Computed values

At the hybrid DFT (HSE06) level, calcite-type gallium borate shows a lattice thermal conductivity in its best direction at 300 K by the Boltzmann equation in HSE06 of 15.89 W/(m K).
At the hybrid DFT (HSE06) level, MgBe₂Te₃ [Cmc2₁, orthorhombic] (temperature: 300) shows a lattice thermal conductivity in its best direction at 300 K by the Boltzmann equation in HSE06 of 19.06 W/(m K), a mean lattice thermal conductivity with one isotope of each element at 300 K by the Boltzmann equation in HSE06 of 20.85 W/(m K), a share of the heat-carrying phonons' scattering that is by four-phonon collisions at 300 K by the Boltzmann equation in HSE06 of 11.7 %, a free path beyond which half of the heat is carried at 300 K by the Boltzmann equation in HSE06 of 127.3 nm, a lattice thermal conductivity along a at 300 K by the Boltzmann equation in HSE06 of 15.97 W/(m K) and a lattice thermal conductivity along b at 300 K by the Boltzmann equation in HSE06 of 17.38 W/(m K).
According to hybrid DFT (HSE06), In₃GaP₄ [I4̄2m, tetragonal] (temperature: 300) has a lattice thermal conductivity in its best direction at 300 K by the Boltzmann equation in HSE06 of 47.15 W/(m K), a mean lattice thermal conductivity with one isotope of each element at 300 K by the Boltzmann equation in HSE06 of 47.27 W/(m K), a share of the heat-carrying phonons' scattering that is by four-phonon collisions at 300 K by the Boltzmann equation in HSE06 of 21.2 %, a free path beyond which half of the heat is carried at 300 K by the Boltzmann equation in HSE06 of 529.1 nm, a lattice thermal conductivity along a at 300 K by the Boltzmann equation in HSE06 of 47.15 W/(m K) and a lattice thermal conductivity along b at 300 K by the Boltzmann equation in HSE06 of 47.15 W/(m K).
At the hybrid DFT (HSE06) level, Sm₃Au₃Bi₄ [I4̄3d, cubic] shows a lattice thermal conductivity in its best direction at 300 K by the Boltzmann equation in HSE06 of 1.29 W/(m K).